Zr2HfTiGe4Si4 (C2) / r2SCAN / ρ 6.767 g/cm^3 / average nearest-neighbor distance 2.647 Å / unit-cell parameter a 8.945 Å / cell parameter along the b axis 8.723 Å / lattice parameter c 5.105 Å / conventional unit cell angle β 90.03 degrees
ordered In0.25Ga0.75Se (Cm, monoclinic), Si_Ga (site 3 of 3), 16.7% Si / PBE+D2 / computed ε(lowest unoccupied) − ε(highest occupied) 0.000 eV
Li2PdH4 (I4/mmm, tetragonal), (101) slab, 7.4 Å film / HSE06 / conduction band minimum below the vacuum level 3.24 eV
CuO (P63mc), (10-10) surface, 5.3 Å film / PBEsol / work function Φ 5.68 eV [measured: CuO (C2/c): work function = 5.34 eV (photoelectric threshold of semiconductor, surface possibly not fully clean)]